{"compound": "monoclinic Pb2SiC", "space_group": "#8", "method": "PET-OMAD-S (machine-learned potential)", "remark": "without LO-TO splitting", "top optical phonon [cm-1]": 753}
{"compound": "AuGaAl2Sb4", "space_group": "Cm", "method": "PET-MAD-S 1.6 (machine-learned potential)", "remark": "without LO-TO splitting", "top optical phonon [cm-1]": 299}